Computed values

Task: estimate the r²SCAN+rVV10 result for Ir-193 Moessbauer spectrometry of IrSr2Si in #160.
Answer: Mössbauer quadrupole splitting of iridium 3.16 mm/s, V_zz(Ir) 20.5 ×10²¹ V/m² and Ir quadrupolar asymmetry parameter η_Q 0.00

Task: estimate the r2SCAN result for Au-197 Moessbauer spectrometry of AuPt2Ni in #166.
Answer: Mössbauer quadrupole splitting of gold 0.53 mm/s, V_zz(Au) 5.02 ×10²¹ V/m² and Au quadrupolar asymmetry parameter η_Q 0.00